Computed values

r2SCAN predicts that a (12-32)-oriented trigonal Tm3Mg2Al surface [P-3m1] has a work function of 3.37 eV.
r2SCAN predicts that wolframite-type InVO4 has a calculated band gap of 1.98 eV.
HSE06 predicts that stillwellite-type PrGeBO5 [P31] has a formation energy of -2.63 eV per atom.
the study of adsorption in HSE06+D4 (starting from r2SCAN's structures) predicts that the (110) surface of Ta2Sn [I4/mmm] has an adsorption energy of O by HSE06+D4 of -1.90 eV.
r2SCAN predicts that hexagonal TiCoSi [P-62m] has a shear modulus of 100 GPa and a Young's modulus of 253 GPa.
r2SCAN+rVV10 gives monoclinic Cu2CdSnSe3S [Cm] a formation energy of -0.46 eV per atom.
r2SCAN gives hexagonal ScHf2B6 [P6/mmm] a shear modulus of 244 GPa and a Young's modulus of 544 GPa.
PBEsol gives a cobalt interstitial in monoclinic Ti5TaC5 [C2/m] a binding energy of one added Co atom of -2.31 eV, a volume that one added Co atom takes up of 8.3 Å³ and a change of the cell's net moment with one Co atom added of 0.00 μB.